compound & system & method & remark & result \\
\hline
amorphous In-Ga-Zn-O (In:Ga:Zn = 3:1:1) & O atom (bonded to 4 In at 2.12 to 2.31 Å), non-defective cell, melt-quench realization 7 & HSE06 on r2SCAN geometries & such values missed their lab check; a learned potential made the glass & ¹⁷O quadrupole coupling C_Q (eQV_zz/h) 3.18 MHz \\
amorphous indium-gallium oxide (1:2 In:Ga) & O atom (bonded to 1 In and 2 Ga; 3.19 Å from the defect) at an O vacancy (charge 0; the missing O was bonded to 2 Ga; nearest metals Ga at 1.6 Å, Ga at 1.7 Å, Ga at 2.6 Å, In at 3.3 Å and In at 3.5 Å) & r2SCAN & such values missed their lab check; a learned potential made the glass & ¹⁷O quadrupole coupling C_Q (eQV_zz/h) 5.08 MHz; quadrupolar asymmetry 0.31 \\
InGaZnO₄ (amorphous, quench rate = 3 K/ps) & O atom (bonded to 2 In, 1 Ga and 1 Zn; 2.78 Å from the defect) at an O vacancy holding two H (charge 0; as two H on metals; the missing O was bonded to 2 In and 2 Zn; nearest metals In at 2.0 Å, Zn at 2.0 Å, Zn at 2.2 Å, In at 2.7 Å and Ga at 3.3 Å) & LAK on r2SCAN geometries & such values missed their lab check; a learned potential made the glass & ¹⁷O quadrupole coupling C_Q (eQV_zz/h) -2.79 MHz \\
amorphous indium-zinc oxide (5:1 In:Zn) & O atom (bonded to 4 In; 2.93 Å from the defect) at an O vacancy holding two H (charge 0; as two H on metals; the missing O was bonded to 3 In; nearest metals In at 2.0 Å, In at 2.3 Å, In at 2.5 Å, Zn at 2.9 Å and In at 3.4 Å) & LAK on r2SCAN geometries & such values missed their lab check; a learned potential made the glass; the sign means little, as η is near 1 & ¹⁷O quadrupole coupling C_Q (eQV_zz/h) 1.44 MHz \\
amorphous indium-zinc oxide (1:2 In:Zn) & O atom (bonded to 3 In and 1 Zn; to 3 In without the defect; 2.71 Å from the defect) at an O vacancy holding two H (charge 0; as two H on metals; the missing O was bonded to 2 In and 2 Zn; nearest metals Zn at 1.9 Å, In at 2.4 Å, Zn at 2.6 Å, In at 2.8 Å and Zn at 3.0 Å) & LAK on r2SCAN geometries & such values missed their lab check; a learned potential made the glass; the sign means little, as η is near 1 & ¹⁷O quadrupole coupling C_Q (eQV_zz/h) -3.40 MHz \\
amorphous gallium-zinc oxide (5:1 Ga:Zn) & O atom (bonded to 3 Ga; 3.04 Å from the defect) at interstitial H (charge +1; as a hydroxyl; nearest metals Ga at 2.3 Å, Zn at 2.3 Å, Ga at 2.7 Å, Ga at 3.0 Å and Ga at 3.6 Å) & HSE06 on r2SCAN geometries & such values missed their lab check; a learned potential made the glass & ¹⁷O quadrupole coupling C_Q (eQV_zz/h) 5.85 MHz \\
amorphous In-Ga-Zn-O (In:Ga:Zn = 4:1:1) & O atom (bonded to 1 In and 2 Ga; 3.31 Å from the defect) at interstitial H (charge +1; as a hydroxyl; nearest metals Zn at 2.3 Å, Ga at 2.5 Å, In at 2.6 Å, In at 3.4 Å and In at 3.4 Å) & r2SCAN & such values missed their lab check; a learned potential made the glass; includes a lasting rearrangement of the glass & ¹⁷O quadrupole coupling C_Q (eQV_zz/h) 4.24 MHz; quadrupolar asymmetry 0.77 \\
In₂O₃ in the amorphous state & O atom (bonded to 3 In; to 4 In without the defect; 3.02 Å from the defect) at an O vacancy (charge 0; the missing O was bonded to 4 In; nearest metals In at 1.9 Å, In at 2.1 Å, In at 2.3 Å, In at 2.8 Å and In at 3.9 Å) & r2SCAN & such values missed their lab check; a learned potential made the glass; the structure isn't a minimum in HSE06; it may ionize in a larger cell & ¹⁷O quadrupole coupling C_Q (eQV_zz/h) 4.77 MHz; quadrupolar asymmetry 0.22 \\
amorphous In-Ga-Zn-O (In:Ga:Zn = 5:1:6) & O atom (bonded to 2 In and 2 Zn at 1.92 to 2.16 Å), non-defective cell, melt-quench realization 7 & HSE06 on r2SCAN geometries & such values missed their lab check; a learned potential made the glass & ¹⁷O quadrupole coupling C_Q (eQV_zz/h) 2.59 MHz \\
amorphous In-Ga oxide (In:Ga = 1:5) & O atom (bonded to 3 Ga; 3.06 Å from the defect) at interstitial H (charge +1; as a hydroxyl; nearest metals Ga at 2.3 Å, Ga at 2.5 Å, In at 2.8 Å, Ga at 2.8 Å and In at 3.3 Å) & HSE06 on r2SCAN geometries & such values missed their lab check; a learned potential made the glass; includes a lasting rearrangement of the glass & ¹⁷O quadrupole coupling C_Q (eQV_zz/h) 4.90 MHz \\
amorphous In-Ga-Zn-O (In:Ga:Zn = 2:3:1) & O atom (bonded to 2 Ga; to 2 In and 1 Ga without the defect; 1.82 Å from the defect) at an O vacancy (charge +2; the missing O was bonded to 2 Ga and 1 Zn; nearest metals Ga at 1.7 Å, Ga at 2.3 Å, Zn at 2.5 Å, Ga at 3.4 Å and Zn at 3.7 Å) & r2SCAN & such values missed their lab check; a learned potential made the glass; includes a lasting rearrangement of the glass; the sign means little, as η is near 1 & ¹⁷O quadrupole coupling C_Q (eQV_zz/h) 6.10 MHz; quadrupolar asymmetry 0.92 \\
amorphous gallium-zinc oxide (2:1 Ga:Zn) & O atom (bonded to 1 Ga and 2 Zn; 3.81 Å from the defect) at interstitial H (charge -1; as a hydroxyl; nearest metals Ga at 2.4 Å, Zn at 2.5 Å, Zn at 2.6 Å, Zn at 2.6 Å and Ga at 2.7 Å) & HSE06 on r2SCAN geometries & such values missed their lab check; a learned potential made the glass; metals trap two of the electrons; includes a lasting rearrangement of the glass & ¹⁷O quadrupole coupling C_Q (eQV_zz/h) 5.18 MHz \\
amorphous In-Ga-Zn-O (In:Ga:Zn = 3:1:2) & O atom (of a hydroxyl; neighbours Zn at 2.08 Å (which has 5 O), In at 2.16 Å (6 O); H at 0.976 Å; 0.98 Å from the defect) at interstitial H (charge +1; as a hydroxyl; nearest metals In at 2.4 Å, In at 2.4 Å, Ga at 2.4 Å, Zn at 2.6 Å and Zn at 3.2 Å) & LAK on r2SCAN geometries & such values missed their lab check; a learned potential made the glass; the sign means little, as η is near 1 & ¹⁷O quadrupole coupling C_Q (eQV_zz/h) -6.14 MHz; quadrupolar asymmetry 0.91 \\
amorphous indium-zinc oxide (1:5 In:Zn) & O atom (bonded to 1 In and 2 Zn at 1.90 to 2.09 Å), non-defective cell, melt-quench realization 3 & HSE06 on r2SCAN geometries & such values missed their lab check; a learned potential made the glass & ¹⁷O quadrupole coupling C_Q (eQV_zz/h) 2.68 MHz \\
amorphous In-Ga-Zn oxide (In:Ga:Zn = 1:4:1) & O atom (bonded to 2 In and 1 Ga; 3.37 Å from the defect) at interstitial H (charge -1; as a hydroxyl; nearest metals Ga at 2.4 Å, Ga at 2.5 Å, In at 2.5 Å, Ga at 3.3 Å and Ga at 3.5 Å) & LAK on r2SCAN geometries & such values missed their lab check; a learned potential made the glass; the structure isn't a minimum in HSE06; metals trap two of the electrons, and in HSE06 such forms are almost never as stable as charge +1; includes a lasting rearrangement of the glass & ¹⁷O quadrupole coupling C_Q (eQV_zz/h) 5.48 MHz \\
amorphous In-Ga-Zn-O (In:Ga:Zn = 2:1:1) & O atom (bonded to 3 In at 2.08 to 2.16 Å), non-defective cell, melt-quench realization 8 & r2SCAN & such values missed their lab check; a learned potential made the glass & ¹⁷O quadrupole coupling C_Q (eQV_zz/h) -3.00 MHz; quadrupolar asymmetry 0.85 \\